DFT results

rhombohedral Au4Ag2MgBa (R-3m) by DFT (r2SCAN) (remark: elastically unstable) -> density 10.9 g/cm³
cubic InPdRhZr (F-43m) by DFT (r2SCAN) -> interband ε2 (3 eV) 17, interband ε2 (5 eV) 8.8